{"compound": "a free-standing (100) film of 8 cation layers cut from polar orthorhombic (Pmn21) HfO2", "system": "indexed on a 3.4 × 5.1 × 3.8 Å cell, with 2 H2O taken up on each face per 39 Å² cell", "method": "r2SCAN+rVV10", "remark": "not checked against measurements", "average surface M–O_3c bond length [angstrom]": 2.10, "mean net Bader charge of surface O coordinated to 3 metal atoms [e]": -1.32, "avg. M–OH bond length (surface OH, bound to 1 cation) [angstrom]": 1.97, "net Bader charge averaged over surface OH units each bonded to 1 metal ion [e]": -0.66, "avg. M–OH bond length (surface OH, bound to 2 cations) [angstrom]": 2.17, "average q_Bader of surface OH bound to 2 cations [e]": -0.69}